First-principles data

| formula | symmetry | functional | remark | mixing enthalpy with respect to Fm-3m Sc2RhPd and Fm-3m Y2RhPd [meV per atom] |
|---|---|---|---|---|
| orthorhombic Pd3Rh3ScY5 | Imm2 | r2SCAN+D3(BJ) | doubtful: it includes the strain energy of another functional's geometry | 15.18 |